Calculated properties

We ran PET-MAD-S 1.6 (machine-learned potential) on the (11-20) surface of WSi3C4 (P3m1) (6.2 Å film) and found that its surface energy σ is 2.6 J/m2. When BiVN₂F₂ (No. 65) is calculated with MACE-MPA-0 (machine-learned potential) (remark: without LO-TO splitting), the highest phonon wavenumber at q = 0 (without LO–TO splitting) is 733 cm⁻¹. We ran DFT (PBE) on B20 CoGe(001) surface (No. 198) (4.6 Å film) and found that its WF is 4.5 eV. We ran PBE+D4 on zinc-blende CdSe(110) surface (4.3 Å film) and found that its IP is 5.8 eV. Experiment gives CdSe (wurtzite, P63mc) an ionisation energy of 6.62 eV ((110) face, photothreshold).